Computed values

vdW-DF gives SrLa3Bi2 [Immm] (remark: doubtful: it includes the strain energy of another functional's geometry) a formation energy of -0.65 eV per atom.

PET-OMAD-S (machine-learned potential) gives HfZrSiN3 [I4mm] a formation energy of -1.24 eV per atom.

DFT (r2SCAN) predicts that TaHf2C3 [P-3m1] has a formation energy of -1.04 eV per atom.

DFT (PBEsol) gives CsCl-type MgPd a formation energy of -0.69 eV per atom.

PET-MAD-S 1.6 (machine-learned potential) predicts that Ta3VC2 [P3m1] has a formation energy of -0.66 eV per atom.

DFT (LDA) gives LaIrSi3 [I4mm] a formation energy of -0.91 eV per atom.

PET-OMat-S (machine-learned potential) gives MoGeSi [Fdd2] a formation energy of -0.20 eV per atom.

SCAN predicts that half-Heusler LiInGe has a formation energy of -0.31 eV per atom.